First-principles data

Pb2CdS2Se [Cm], +1% equibiaxial strain in (001); r²SCAN; maximum first-shell bond length around lead 3.371 Å; ε_zz (z normal to the (001) plane) -1.074 %
lead monoxide (PbO) [Imm2], +1.6% equibiaxial strain in (001); r²SCAN (remark: doubtful: two programs disagree under PBEsol); maximum first-shell bond length around lead 2.715 Å
Pb3Ge5 [Amm2], +1.5% equibiaxial strain in (010); r²SCAN; maximum first-shell bond length around lead 2.915 Å; ε_zz (z normal to the (010) plane) -1.304 %
SnPbGe3Si3 [Pm], +1% equibiaxial strain in (001); r²SCAN; maximum first-shell bond length around lead 2.834 Å; ε_zz (z normal to the (001) plane) -0.477 %
Sr3PbO4 [Amm2]; r²SCAN; maximum first-shell bond length around lead 2.931 Å